Simulation summary

At the PET-OMat-S (machine-learned potential) level, InBN2 (R3m) (at 2 GPa) shows a mean atomic volume of 10.6 A^3/atom.
At the r²SCAN level, orthorhombic V2HfTa2C5 (Immm, No. 71) shows a mean atomic volume of 10.6 A^3/atom.
At the MACE-MPA-0+D3(BJ) (machine-learned potential) level, Mg2SnSiO6 (R3) shows a mean atomic volume of 10.1 A^3/atom.
At the r²SCAN level, rhombohedral WNb2Mo3Co7 (R3m, No. 160) shows a N(E) within ~0.4 eV of E_F of 1.014 states/eV per atom, a spin polarization near the Fermi level of -23.93 % and a maximum atom-resolved spin moment of 1.905 μ_B.